DFT results

Calculations on a (10-10)-oriented Ru4Pt surface in P6_3/mmc, #194 (d_slab = 4.7 Å) with HSE06 yield a computed band gap of 0.00 eV.
With HISS+SOC, we obtain for CsClF2 in C2/m a computed band gap of 6.58 eV.
With HSE12s, we obtain for a (100)-oriented Ti3CN2 surface in P4/nmm, #129 (d_slab = 6.0 Å) a computed band gap of 0.00 eV.
Calculations on a sheet of Na2UI6 in R-3 (1 layer) with HSEsol yield a computed band gap of 2.66 eV.
Calculations on the (001) surface of SrPtH4 in Immm (14.0 Å film) with PBEsol yield a computed band gap of 1.61 eV.
With HSE06, we obtain for LiYCu2P2 in P-3m1, #164 a computed band gap of 0.00 eV.
Calculations on a (10-11)-oriented BaSi2 surface in P6/mmm, #191 (d_slab = 8.7 Å) with r²SCAN yield a computed band gap of 0.00 eV. When bulk BaSi2 (phase not stated) is measured, the band gap is 1.3 eV (approximate value).
Calculations on the (100) surface of Ga5Al7 in C2/m (19.7 Å film) with HSE06 yield a computed band gap of 0.00 eV.
Calculations on a (100) slab of Pd8CuIn2 (thickness ≈ 13 Å, indices referred to the ordered cell, Ag substituted for the outermost In) with PBEsol yield a computed band gap of 0.00 eV.
Calculations on Mg4Te3S in Amm2, #38 with r²SCAN yield a computed band gap of 2.28 eV.
Calculations on a (100)-oriented Zr2Pt2Ga surface in C2/c, #15 (d_slab = 8.8 Å) with PBEsol yield a computed band gap of 0.00 eV.
With sX-LDA, we obtain for a (11-20)-oriented RbAlSbH surface in R3m, #160 (d_slab = 13.1 Å) a computed band gap of 1.38 eV.
Calculations on UCu2P2 in P-3m1, #164 with PBEsol yield a computed band gap of 0.00 eV.
With r2SCAN+rVV10, we obtain for a (110)-oriented CrRh surface in P4/mmm, #123 (d_slab = 7.4 Å) a computed band gap of 0.00 eV.
With PBEsol, we obtain for Pr2BiO2 in I4/mmm, #139 a computed band gap of 0.00 eV.
With HSE06, we obtain for CeIr2Sn2 in P4/nmm, #129 a computed band gap of 0.00 eV.
Calculations on TaPd3 in Pmmn, #59 with PBEsol yield a computed band gap of 0.00 eV.
Calculations on Rh6Ni5 in P-1, #2 with PBEsol yield a computed band gap of 0.00 eV.
With PBEsol+SOC, we obtain for Gd4MnFe3Si4 in I-42m, #121 a computed band gap of 0.00 eV.
Calculations on a (11-20)-oriented BaIr surface in P6_3/mmc, #194 (d_slab = 10.9 Å) with PBEsol yield a computed band gap of 0.00 eV.
With r2SCAN+SOC, we obtain for a (010)-oriented Hf2ZrIn3 surface in Cmmm, #65 (d_slab = 19.7 Å) a computed band gap of 0.00 eV.
With HSE06, we obtain for In4AlN5 in I-4m2, #119 a computed band gap of 1.07 eV.
Calculations on a (001)-oriented InSn3Bi surface in P2_1/m, #11 (d_slab = 8.7 Å) with PBEsol yield a computed band gap of 0.00 eV.
Calculations on PuTe2 in P4/nmm, #129 with BEEF-vdW yield a computed band gap of 0.00 eV.
Calculations on a (001)-oriented Mg2LaPd surface in Cmcm, #63 (d_slab = 12.4 Å) with HSE06 yield a computed band gap of 0.00 eV.
Calculations on a (11-20)-oriented LaPt4CuGa2 surface in R-3m, #166 (d_slab = 8.5 Å) with BEEF-vdW yield a computed band gap of 0.00 eV.
Calculations on MgIrGe in P4/nmm, #129 with TM yield a computed band gap of 0.00 eV.
Calculations on Cs2RbMg12As9 in Cmmm, #65 with SCAN yield a computed band gap of 1.53 eV.
Calculations on a (110)-oriented HfNbTi3C5 surface in I4mm, #107 (d_slab = 8.8 Å) with HSE06 yield a computed band gap of 0.00 eV.
Calculations on Na2PtO3 in C2/m, #12 with HSE06 yield a computed band gap of 3.17 eV.
With PBEsol, we obtain for a (010)-oriented MnFe3Co surface in Cm, #8 (d_slab = 3.9 Å) a computed band gap of 0.00 eV.
Calculations on GdLuTi4Ir4 in Cmmm, #65 with r²SCAN yield a computed band gap of 0.00 eV.